{"formula": "bare TiN(100) surface", "case": "reaction MoO2Cl2 → MoO2Cl* + Cl* at a full inhibitor layer of hexafluoroacetylacetone (enol) (bound by Hhfac → C5HO2F6* + ½ H2; 2.8 per nm²), less one molecule per cell,, lateral cell area: 1.78 nm²", "xc": "rev-vdW-DF2//r²SCAN+rVV10", "remark": "not checked against measurements; its electronic state is in doubt", "energy of the transition state with respect to the separated reactants [eV]": -1.60, "surface reaction barrier starting from the adsorbed state [eV]": 0.65, "shift of the transition-state energy by the inhibitor, inhibited less uninhibited surface, each at its best site [eV]": 1.65, "energy of the adsorbed products relative to the separated reactants [eV]": -1.73}
{"formula": "hydroxylated monoclinic HfO2(-111), with 2.3 terminal OH and 2.3 bridging OH per nm²", "case": "reaction O-H* + Hf(NMe2)4 → O-Hf(NMe2)3* + HNMe2 (Hf(NMe2)4 = tetrakis(dimethylamido)hafnium) at a full inhibitor layer of aniline (bound by aniline + OH* → C6H6N* + H2O; 4.6 per nm²), less one molecule per cell,, 1.31 nm² cell", "xc": "HSE06-D3(BJ)//r²SCAN+rVV10", "remark": "not checked against measurements; a higher saddle may lie on the way; from a constrained structure, not a true saddle", "energy of the transition state with respect to the separated reactants [eV]": 2.91, "surface reaction barrier starting from the adsorbed state [eV]": 3.71, "shift of the transition-state energy by the inhibitor, inhibited less uninhibited surface, each at its best site [eV]": 5.79}
{"formula": "amorphous MoO3 slab with a surface OH density of 4.1 per nm², modeling the native oxide on molybdenum", "case": "reaction Hf(NMe2)4 → Hf(NMe2)3* + NMe2* (Hf(NMe2)4 = tetrakis(dimethylamido)hafnium) at a full inhibitor layer of pyridine (bound by pyridine → C5H4N* + H*; 2.0 per nm²), lateral cell area: 1.46 nm²", "xc": "rev-vdW-DF2//r²SCAN+rVV10", "remark": "not checked against measurements; a surface atom is drawn up, over an unknown barrier; from a constrained structure, not a true saddle; its electronic state is in doubt; one patch of a glass that a learned potential made", "energy of the transition state with respect to the separated reactants [eV]": -0.76, "surface reaction barrier starting from the adsorbed state [eV]": 0.16, "shift of the transition-state energy by the inhibitor, inhibited less uninhibited surface, each at its best site [eV]": 0.31}
{"formula": "Ru(0001) (clean surface)", "case": "reaction Ru(EtCp)2 → C14H17Ru* + H* (by C-H scission; Ru(EtCp)2 = bis(ethylcyclopentadienyl)ruthenium) at a full inhibitor layer of butyl(dimethylamino)dimethylsilane (bound by SiMe2(nBu)(NMe2) → SiC8H20N* + ½ H2; 1.9 per nm²), less one molecule per cell,, lateral cell area: 1.57 nm²", "xc": "rev-vdW-DF2//r²SCAN+rVV10", "remark": "not checked against measurements; an unconfirmed saddle; the inhibitors move aside, over an unknown barrier", "energy of the transition state with respect to the separated reactants [eV]": 0.12, "surface reaction barrier starting from the adsorbed state [eV]": 0.76, "shift of the transition-state energy by the inhibitor, inhibited less uninhibited surface, each at its best site [eV]": 1.96}
{"formula": "amorphous SiO2 surface bearing 4.1 OH groups per nm²", "case": "reaction RuCpEt(CO)2 → Ru(C5H5)Et(CO)* + CO (RuCpEt(CO)2 = dicarbonyl(cyclopentadienyl)(ethyl)ruthenium) at a full inhibitor layer of bis(dimethylamino)dimethylsilane (bound by SiMe2(NMe2)2 + H* → SiC4H12N* + C2H7N; 2.1 per nm²), less one molecule per cell,, lateral cell area: 1.45 nm²", "xc": "rev-vdW-DF2//r²SCAN+rVV10", "remark": "not checked against measurements; from a constrained structure, not a true saddle; one patch of a glass that a learned potential made; the reference layer relaxed to a lower form; the slab has a lower form", "energy of the transition state with respect to the separated reactants [eV]": 2.03, "surface reaction barrier starting from the adsorbed state [eV]": 2.75, "shift of the transition-state energy by the inhibitor, inhibited less uninhibited surface, each at its best site [eV]": 0.62}
{"formula": "amorphous Al2O3 with 7.2 OH per nm²", "case": "reaction MoCl5 → MoCl4* + Cl* at a full inhibitor layer of benzoic acid (bound by PhCOOH + OH* → C7H5O2* + H2O; 4.5 per nm²), less one molecule per cell,, 1.11 nm² cell", "xc": "HSE06-D3(BJ)//r²SCAN+rVV10", "remark": "not checked against measurements; from a constrained structure, not a true saddle; one patch of a glass that a learned potential made; the slab has a lower form", "energy of the transition state with respect to the separated reactants [eV]": 0.43, "surface reaction barrier starting from the adsorbed state [eV]": 1.32, "shift of the transition-state energy by the inhibitor, inhibited less uninhibited surface, each at its best site [eV]": 2.39}
{"formula": "Cu(111) (clean surface)", "case": "reaction AlEt3 → C6H14Al* + H* (by C-H scission; AlEt3 = triethylaluminium) at a full inhibitor layer of aniline (bound by aniline → C6H6N* + ½ H2; 5.4 per nm²), less one molecule per cell,, lateral cell area: 1.48 nm²", "xc": "rev-vdW-DF2//r²SCAN+rVV10", "remark": "not checked against measurements", "energy of the transition state with respect to the separated reactants [eV]": 0.68, "surface reaction barrier starting from the adsorbed state [eV]": 1.31, "shift of the transition-state energy by the inhibitor, inhibited less uninhibited surface, each at its best site [eV]": 0.76, "energy of the adsorbed products relative to the separated reactants [eV]": 0.48}
{"formula": "W(110) (clean surface)", "case": "reaction Hf(MeCp)2Me(OMe) → Hf(MeCp)2(OMe)* + Me* (Hf(MeCp)2Me(OMe) = methoxo(methyl)bis(methylcyclopentadienyl)hafnium) at a full inhibitor layer of butanethiol (bound by BuSH → C4H9S* + ½ H2; 6.1 per nm²), lateral cell area: 1.48 nm²", "xc": "rev-vdW-DF2//r²SCAN+rVV10", "remark": "not checked against measurements; from a constrained structure, not a true saddle", "energy of the transition state with respect to the separated reactants [eV]": 7.43, "surface reaction barrier starting from the adsorbed state [eV]": 7.92, "shift of the transition-state energy by the inhibitor, inhibited less uninhibited surface, each at its best site [eV]": 9.97}
{"formula": "wurtzite CoO(0001) with 5.7 bridging OH per nm² (a model of native cobalt oxide)", "case": "reaction [C6H6N]* + Ru(tmm)(CO)3 → [C6H6N]Ru(tmm)(CO)2* + CO (Ru(tmm)(CO)3 = tricarbonyl(trimethylenemethane)ruthenium) at a full inhibitor layer of aniline (bound by aniline + OH* → C6H6N* + H2O; 3.6 per nm²), lateral cell area: 1.40 nm²", "xc": "r²SCAN+rVV10", "remark": "not checked against measurements; from a constrained structure, not a true saddle", "energy of the transition state with respect to the separated reactants [eV]": 3.65, "surface reaction barrier starting from the adsorbed state [eV]": 4.34}
{"formula": "Mo(110)-(2×1)-O (0.5 ML, threefold hollow sites)", "case": "reaction Ru(tmm)(CO)3 → RuC6H6O2* + CO* (Ru(tmm)(CO)3 = tricarbonyl(trimethylenemethane)ruthenium) at a full inhibitor layer of butanethiol (bound by BuSH → C4H9S* + ½ H2; 5.0 per nm²), less one molecule per cell,, lateral cell area: 1.82 nm²", "xc": "optB88-vdW//r²SCAN+rVV10", "remark": "not checked against measurements; a higher saddle may lie on the way; an unconfirmed saddle; the reference layer relaxed to a lower form", "energy of the transition state with respect to the separated reactants [eV]": 1.65, "surface reaction barrier starting from the adsorbed state [eV]": 2.28, "shift of the transition-state energy by the inhibitor, inhibited less uninhibited surface, each at its best site [eV]": 2.06}
{"formula": "amorphous WO3 surface bearing 4.1 OH groups per square nanometer, a model of the native oxide on W metal", "case": "reaction [C4H9O3P]H* + HfCl4 → [C4H9O3P]HfCl3* + HCl at a full inhibitor layer of butylphosphonic acid (bound by BuPO3H2 + OH* → PC4H10O3* + H2O; 1.4 per nm²), lateral cell area: 1.46 nm²", "xc": "ωB97M-V//r²SCAN+rVV10", "remark": "not checked against measurements; an unconfirmed saddle; one patch of a glass that a learned potential made", "energy of the transition state with respect to the separated reactants [eV]": -0.67, "surface reaction barrier starting from the adsorbed state [eV]": 0.58}